Calculations on the product complex of the gas-phase protolysis Cu(dmap)2 + HI → Cu(dmap)I + Hdmap (doublet; Hdmap: 1-dimethylamino-2-propanol, dmap: 1-dimethylamino-2-propoxide) with ωB97X-D3(BJ) yield an entropy at 298 K and 1 bar relative to the separated reactants of -147.8 J/(mol K), a total Hirshfeld charge on the first reactant's atoms of 0.26 e and a net spin population on the first reactant's atoms of 0.94.
With ωB97X-D3(BJ), we obtain for the reactant complex of the gas-phase protolysis Pt(CH3O)(CH3)(cod) + CH3OH → Pt(CH3O)2(cod) + CH4 (singlet; cod: 1,5-cyclooctadiene) an entropy at 298 K and 1 bar relative to the separated reactants of -154.8 J/(mol K) and a total Hirshfeld charge on the first reactant's atoms of 0.11 e.
With ωB97X-D3(BJ), we obtain for the reactant complex of the gas-phase protolysis Sc(Me-amd)3 + H2O2 → Sc(Me-amd)2(OOH) + HMe-amd (singlet; HMe-amd: N,N'-dimethylacetamidine, Me-amd: N,N'-dimethylacetamidinate) an entropy at 298 K and 1 bar relative to the separated reactants of -182.4 J/(mol K) and a total Hirshfeld charge on the first reactant's atoms of -0.05 e.
Calculations on the reactant complex of the gas-phase reaction MoH2Cp2 + Si(OH)(CH3)(OSiH3)2 → MoH(OSi(CH3)(OSiH3)2)Cp2 + H2 (singlet; second reactant: a molecular model of a silanol beside a methyl; surface modeled: a low-k organosilicate) with ωB97X-D3(BJ) yield an entropy at 298 K and 1 bar relative to the separated reactants of -195.2 J/(mol K) and a total Hirshfeld charge on the first reactant's atoms of 0.12 e.
Calculations on the gas-phase complex formed between TiBr4 and CH3C(O)OH before protolysis releases HBr and leaves Ti(CH3C(O)O)Br3 (singlet spin state) with ωB97X-D3(BJ) yield an entropy at 298 K and 1 bar relative to the separated reactants of -145.0 J/(mol K) and a total Hirshfeld charge on the first reactant's atoms of -0.20 e.
Calculations on the product complex of the gas-phase ligand exchange Sb(N(CH3)2)3 + AlH3 → SbH(N(CH3)2)2 + AlH2(N(CH3)2) (singlet spin state) with ωB97X-D3(BJ) yield an entropy at 298 K and 1 bar relative to the separated reactants of -171.9 J/(mol K), a N-Al distance (additional bond between the two reactants) of 1.98 Å, a N-Al Mayer bond order (additional bond between the two reactants) of 0.58 and a total Hirshfeld charge on the first reactant's atoms of 0.09 e.
Calculations on the product-side complex of the gas-phase protolysis Zr(N(CH3)2)4 + HCOOH = Zr(N(CH3)2)3(HCOO) + HN(CH3)2 (singlet spin state) with ωB97X-D3(BJ) yield an entropy at 298 K and 1 bar relative to the separated reactants of -187.0 J/(mol K) and a total Hirshfeld charge on the first reactant's atoms of 0.15 e.
With ωB97X-D3(BJ), we obtain for the pre-reaction complex of the gas-phase ligand exchange SiF3CH3 + Al(CH3)3 → SiF2(CH3)2 + Al(CH3)2F (singlet spin state) an entropy at 298 K and 1 bar relative to the separated reactants of -142.4 J/(mol K) and a total Hirshfeld charge on the first reactant's atoms of 0.18 e.
Calculations on the complex of SiHCl2CH3 with Ga(CH3)2Cl formed when SiHCl3 and Ga(CH3)3 exchange ligands in the gas phase (singlet spin state) with ωB97X-D3(BJ) yield an entropy at 298 K and 1 bar relative to the separated reactants of -155.0 J/(mol K), a Cl-Ga distance (additional bond between the two reactants) of 2.70 Å, a Cl-Ga Mayer bond order (additional bond between the two reactants) of 0.21 and a total Hirshfeld charge on the first reactant's atoms of -0.11 e.
Calculations on the pre-reaction complex of the gas-phase ligand exchange ScH2Br + BH3 → ScH3 + BH2Br (singlet spin state) with ωB97X-D3(BJ) yield an entropy at 298 K and 1 bar relative to the separated reactants of -142.6 J/(mol K), a Sc-B distance (additional bond between the two reactants) of 2.24 Å, a Sc-B Mayer bond order (additional bond between the two reactants) of 0.55, a Sc-H distance (additional bond between the two reactants) of 2.10 Å, a Sc-H Mayer bond order (additional bond between the two reactants) of 0.22 and a H-B distance (additional bond between the two reactants) of 1.26 Å.
Calculations on an intermediate of the gas-phase ligand exchange Ru(EtCp)(dmpd) + AlCl3 → Ru(EtCp)Cl + Al(dmpd)Cl2 (singlet, with both the old and the new bonds; dmpd: 2,4-dimethylpentadienyl) with ωB97X-D3(BJ) yield an entropy at 298 K and 1 bar relative to the separated reactants of -179.9 J/(mol K) and a total Hirshfeld charge on the first reactant's atoms of 0.30 e.
With ωB97X-D3(BJ), we obtain for the pre-reactive complex of the abstraction IrH(PF3)4 + CH3 → Ir(PF3)4 + CH4 in the gas phase (spin-1/2 state) an entropy at 298 K and 1 bar relative to the separated reactants of -95.7 J/(mol K), a total Hirshfeld charge on the first reactant's atoms of 0.00 e and a net spin population on the first reactant's atoms of 0.05.
Calculations on the reactant complex of the gas-phase abstraction Ru(CH2CHCHCH2)(PhEt) + NH2 → Ru(cyclo[C(CHCH3)CHCHCHCHCH])(CH2CHCHCH2) + NH3 (doublet; PhEt: ethylbenzene) with ωB97X-D3(BJ) yield an entropy at 298 K and 1 bar relative to the separated reactants of -120.8 J/(mol K), a total Hirshfeld charge on the first reactant's atoms of 0.04 e and a net spin population on the first reactant's atoms of 0.01.
With ωB97X-D3(BJ), we obtain for the pre-reactive complex of the abstraction Ga(C2H5)3 + CF3 → Ga(CH3CH)(C2H5)2 + CHF3 in the gas phase (spin-1/2 state) an entropy at 298 K and 1 bar relative to the separated reactants of -152.6 J/(mol K), a Ga-C distance (additional bond between the two reactants) of 2.05 Å, a Ga-C Mayer bond order (additional bond between the two reactants) of 0.83, a total Hirshfeld charge on the first reactant's atoms of 0.27 e and a net spin population on the first reactant's atoms of 0.98.
With ωB97X-D3(BJ), we obtain for the product complex of the gas-phase protolysis Al(CH3)2Cl + HBr → Al(CH3)2Br + HCl (singlet) an entropy at 298 K and 1 bar relative to the separated reactants of -127.3 J/(mol K) and a total Hirshfeld charge on the first reactant's atoms of 0.11 e.
With ωB97X-D3(BJ), we obtain for the WOF4···H2O2 precursor complex on the gas-phase protolysis pathway to WO(OOH)F3 + HF (singlet spin state) an entropy at 298 K and 1 bar relative to the separated reactants of -149.0 J/(mol K) and a total Hirshfeld charge on the first reactant's atoms of -0.16 e.
Calculations on the reactant complex of the gas-phase insertion TaI5 + GeH2 → Ta(GeH2I)I4 (singlet) with ωB97X-D3(BJ) yield an entropy at 298 K and 1 bar relative to the separated reactants of -156.6 J/(mol K), a Ta-H distance (additional bond between the two reactants) of 1.92 Å, a Ta-H Mayer bond order (additional bond between the two reactants) of 0.44 and a total Hirshfeld charge on the first reactant's atoms of 0.04 e.
Calculations on the reactant complex of the gas-phase abstraction NbH3Cp2 + CH3 → NbH2Cp2 + CH4 (doublet) with ωB97X-D3(BJ) yield an entropy at 298 K and 1 bar relative to the separated reactants of -91.5 J/(mol K), a total Hirshfeld charge on the first reactant's atoms of -0.01 e and a net spin population on the first reactant's atoms of 0.03.
Calculations on the product complex of the gas-phase abstraction WCl5 + GeH3 → WCl4 + GeH3Cl (triplet) with ωB97X-D3(BJ) yield an entropy at 298 K and 1 bar relative to the separated reactants of -135.7 J/(mol K), a total Hirshfeld charge on the first reactant's atoms of -0.25 e and a net spin population on the first reactant's atoms of 1.99.
With ωB97X-D3(BJ), we obtain for the reactant complex of the gas-phase abstraction Cu(Me-amd) + H → Cu(CH3NC(CH3)NCH2) + H2 (doublet; Me-amd: N,N'-dimethylacetamidinate) an entropy at 298 K and 1 bar relative to the separated reactants of -91.3 J/(mol K), a Cu-H distance (additional bond between the two reactants) of 1.51 Å, a Cu-H Mayer bond order (additional bond between the two reactants) of 0.90, a total Hirshfeld charge on the first reactant's atoms of 0.22 e and a net spin population on the first reactant's atoms of 0.90.
With ωB97X-D3(BJ), we obtain for the reactant complex of the gas-phase abstraction Pt(CH3)3Cp + NH2 → Pt(CH2)(CH3)2Cp + NH3 (doublet) an entropy at 298 K and 1 bar relative to the separated reactants of -114.6 J/(mol K), a total Hirshfeld charge on the first reactant's atoms of 0.01 e and a net spin population on the first reactant's atoms of 0.01.
Calculations on an intermediate of the gas-phase ligand exchange PtH2(CH3)Cp + AlH3 → PtH3Cp + AlH2(CH3) (spin singlet, original and newly formed bonds coexisting) with ωB97X-D3(BJ) yield an entropy at 298 K and 1 bar relative to the separated reactants of -148.5 J/(mol K), a Pt-Al distance (additional bond between the two reactants) of 2.49 Å, a Pt-Al Mayer bond order (additional bond between the two reactants) of 0.44, a H-Al distance (additional bond between the two reactants) of 1.99 Å, a H-Al Mayer bond order (additional bond between the two reactants) of 0.15 and a total Hirshfeld charge on the first reactant's atoms of 0.09 e.
Calculations on the complex of WH(O)2Cl with GeH3Cl formed when WO2Cl2 and GeH4 exchange ligands in the gas phase (singlet spin state) with ωB97X-D3(BJ) yield an entropy at 298 K and 1 bar relative to the separated reactants of -127.0 J/(mol K) and a total Hirshfeld charge on the first reactant's atoms of -0.17 e.
With ωB97X-D3(BJ), we obtain for the gas-phase product complex W((CH3)3CNH)Cl5·HCl from the protonolysis WCl6 + (CH3)3CNH2 (singlet spin state) an entropy at 298 K and 1 bar relative to the separated reactants of -161.4 J/(mol K) and a total Hirshfeld charge on the first reactant's atoms of -0.15 e.